{"formula": "RbSb", "sg": "P21/c", "xc": "r2SCAN meta-GGA", "closest atom–atom distance [angstrom]": 2.861}